Crystal	System	Theory	Remark	Result
α-cristobalite SiO<sub>2</sub>(101) with a single-silanol density of 4.9 nm⁻²	band of the bend of OH bonded to Si (mixed with the Si-O stretch of OH bonded to Si; motion of the slab's own bonds; the higher in wavenumber of 2 such; 4 modes per cell) at the reacting site before the step O-SiMe3* + Al2Me6 → O-Al2Me5* + SiMe4 (earlier: SiMe3(NMe2) binds at O-H and loses NMe2 as HNMe2), 1.6 nm² cell	rev-vdW-DF2	not checked against measurements	infrared intensity per cell for polarization perpendicular to the surface 33 km/mol
polar orthorhombic Pca2₁ HfO<sub>2</sub> with an O vacancy at the 180° domain wall on (010)	with the tetragonal pattern kept and the polar layers in register, charge +1, defect at (0.25, 0.75, 0.25) of the non-polar parent's cell, 3-fold O site, one defect per 53 Å² of wall, wall moving with oxygen staying in its cation tetrahedron	LDA on r²SCAN+rVV10 geometries	not checked against measurements; a lower form on the path isn't counted; uncorrected for its images' field, which can attract the wall; may be far too low, as this method favours a form midway through the step	energy barrier for the domain wall to step through the defect in the easier direction 0.007 eV; domain-wall step barrier through the defect, harder direction 0.008 eV